First-principles data

We ran PBE on a (110)-oriented orthorhombic Cd3SSe2 surface in Cmc2_1 (8.5 Å film) and found that its calculated bandgap is 1.6 eV.

We ran rev-vdW-DF2 on neutral antisite Mo on the Ta sublattice in orthorhombic TaMo2N3 in Pmm2 (24-atom cell) and found that its density of states within about 0.4 eV of the Fermi energy is 0.474 states/eV per atom.

When a substitutional As impurity at the Se site (site 1 of 3) in trigonal HfSnSSe3 in P3m1 (1 in 12) is calculated with HSE06 (remark: doubtful), the net spin magnetisation per cell is 0.000 μ_B and the largest atomic spin magnetic moment is 0.000 μ_B.

When HfSTe in P3m1 is calculated with PBE+rVV10L, the density of states within about 0.2 eV of the Fermi energy is 0.230 states/eV per atom and the ⟨vF⟩ is 3.913 10⁵ m/s.

We ran PET-MAD-S 1.6 (machine-learned potential) on tetragonal HfSi2N4 in I-42d and found that its enthalpy of formation is -1.4 eV atom⁻¹.

We ran HSE06@PBE on a (11-20)-oriented ferroelectric lithium tantalate surface in R3c (10.4 Å film) and found that its ionization potential (IP) is 7.9 eV.

We ran PBE on a substitutional In impurity at the Ge site in alpha-quartz germanium dioxide in P3_221 (16.7% In) and found that its unit cell dimension a is 5.108 Å, its c is 5.994 Å, its average of the 4 shortest interatomic distances from the doping site is 2.063 Å and its relative change in mean atomic volume is 5.019 %.

When a neutral Pt monovacancy in orthorhombic PtNiSi2 in Pmn2_1 (32-atom cell) is calculated with PBE, the density of states within about 0.4 eV of the Fermi energy is 0.292 states/eV per atom.

When a (10-10)-oriented trigonal RuCu2Al6 surface in P-3m1 (14.1 Å film) is calculated with PBE, the density of states within about 0.2 eV of the Fermi energy is 0.464 states/eV per atom.

When a 2D sheet of monoclinic TiSn4S10 in C2/m (1 layer) is calculated with PBE+D3(BJ), the ionization potential (IP) is 6.5 eV.

When a 2D sheet of 3R-MoSSe in R3m (3 layers) is calculated with PBE (remark: doubtful), the electron affinity (EA) is 3.5 eV.

We ran HSE06@PBE on a (010)-oriented monoclinic CdZn2SSe2 surface in Cm (8.1 Å film) and found that its ionization potential (IP) is 6.5 eV.